With r²SCAN, we obtain for Cu in Fm-3m (in compression along [100], other stresses relaxed) a distance between the Cu-Cu neighbours that the load stretches most (at 7.5% compressive strain) of 2.620 Å, a distance between the Cu-Cu neighbours that the load stretches most (at 8% compressive strain) of 2.627 Å, a distance between the Cu-Cu neighbours that the load stretches most (at 8.3% compressive strain) of 2.632 Å, a distance between the Cu-Cu neighbours that the load stretches most (at 8.6% compressive strain) of 2.637 Å, a distance between the Cu-Cu neighbours that the load stretches most (at 10% compressive strain) of 2.658 Å and a distance between the Cu-Cu neighbours that the load stretches most (at 12% compressive strain) of 2.690 Å.